{"formula": "C-type Y2O3", "case": "substitutional Mn impurity at the Y site, charge +1, spin 3/2, on the Y site with 6 O at a mean 2.28 Å, about S6 symmetry, nucleus: Y with 6 O at 2.24 to 2.37 Å, 3.44 Å from the atom with the most spin, mean of 6 alike", "xc": "HSE06", "remark": "hardly checked against measurements for such a metal; the isotropic part lacks core polarization", "smallest-magnitude principal component of A(⁸⁹Y) [MHz]": -1.66, "⁸⁹Y hyperfine A-tensor eigenvalue of second-largest magnitude [MHz]": -1.87, "largest-magnitude principal value of the ⁸⁹Y hyperfine tensor [MHz]": -2.49}
{"formula": "α-Al2O3", "sg": "R-3c", "case": "Mg on Al's site next to Y on Al's site, charge 0, spin 1/2, about C1 symmetry, nucleus: Y with 8 O at 2.07 to 3.05 Å, part of the defect, 4.12 Å from the atom with the most spin", "xc": "HSE06", "remark": "the isotropic part lacks core polarization", "smallest-magnitude principal component of A(⁸⁹Y) [MHz]": -9.58, "⁸⁹Y hyperfine A-tensor eigenvalue of second-largest magnitude [MHz]": -9.66, "largest-magnitude principal value of the ⁸⁹Y hyperfine tensor [MHz]": -23.3}
{"formula": "HZO (HfZrO4)", "sg": "No. 7", "case": "Y_Zr–Y_Zr, polar orthorhombic phase, Hf and Zr in alternate (001) planes, charge -1, spin 1/2, about C1 symmetry, nucleus: Y with 8 O at 2.15 to 3.05 Å, part of the defect, 2.4 Å from the atom with the most spin", "xc": "HSE06", "remark": "this charge is never the stable one; the isotropic part lacks core polarization", "smallest-magnitude principal component of A(⁸⁹Y) [MHz]": 0.00, "⁸⁹Y hyperfine A-tensor eigenvalue of second-largest magnitude [MHz]": 1.71, "largest-magnitude principal value of the ⁸⁹Y hyperfine tensor [MHz]": 1.84}